formula	space group	system	functional	remark	result
gaseous WBr4	-	name: tungsten tetrabromide	B2GP-PLYP-D3(BJ)//ωB97X-D3(BJ)	not checked against measurements	IP_vert 7.71 eV; adiabatic IE 7.59 eV; EA (vertical) 1.64 eV; adiabatic electron affinity 2.17 eV; negative-ion vertical detachment energy 2.67 eV
tetragonal MoSi2	-	phosphorus incorporated on the molybdenum sublattice	RPBE	not checked against measurements	lowest principal elastic dipole moment (positive sign: defect expands the lattice) 2.1 eV; intermediate principal elastic dipole component (sign convention: positive = expansive) 11.0 eV; largest eigenvalue of the defect force-dipole tensor (positive when the defect expands the lattice) 12.9 eV
NiAl	Pm-3m	interstitial N	r²SCAN	-	defect relaxation volume (216-site supercell) 9.0 Å^3; minimum interatomic distance between the defect atom and Ni 1.85 angstrom; QTAIM charge of the N defect atom -2.29 e
α-cristobalite SiO2(101) surface with 4.9 F atoms per nm²	-	Al atom (bonded to 3 Cl, and to F of the surface) of intact adsorbed AlCl3, adsorbed at a surface density of 0.61 × 10¹⁴ per cm²	HSE06 ΔSCF on r2SCAN+rVV10 geometries	not checked against measurements	Al 2p3/2 chemical shift referenced to the aluminum atom bonded to 3 Cl in the free AlCl3 molecule -1.10 eV
tetragonal (P42/nmc) ZrO2	-	clamped to the polar phase's (111) plane at -1% biaxial strain, in its own lowest orientation	r2SCAN+rVV10	-	average Bader charge of Zr 2.70 e; average Bader charge of O -1.35 e
the gas-phase dissociation Si(nPr)Cl⁺ → SiCl⁺ + nPr	-	-	ωB97M-V//ωB97X-D3(BJ)	not checked against measurements	dissociation energy at 0 K 1.97 eV
RuF5 + SiH2Cl2 → RuHF4 + SiHCl2F (gas-phase ligand exchange)	-	-	ωB97X-D3(BJ)	-	r(Ru–F) of the reacting bond in the first reactant 1.83 angstrom; Mayer bond order of the first reactant's reacting ruthenium–fluorine bond 0.89; Hirshfeld partial charge on the Ru atom of the first reactant 1.02 e; Si–H bond length (reacting bond, second reactant) 1.47 angstrom; Mayer bond index for the Si-H bond that reacts in the second reactant 0.94; Si Hirshfeld charge (reactant 2) 0.35 e
HF adsorbate on a substrate-free WS2 monolayer	-	undissociated, 0.72 molecules/nm²	r2SCAN+rVV10	-	surface deformation energy 0.00 eV; distortion energy of the adsorbate, E_dist,ads 0.01 eV; E_int between the deformed adsorbate and surface -0.16 eV; non-local van der Waals contribution to the adsorption energy -0.06 eV; change in zero-point vibrational energy on adsorption 0.04 eV; highest adsorbate harmonic frequency 3881 cm⁻¹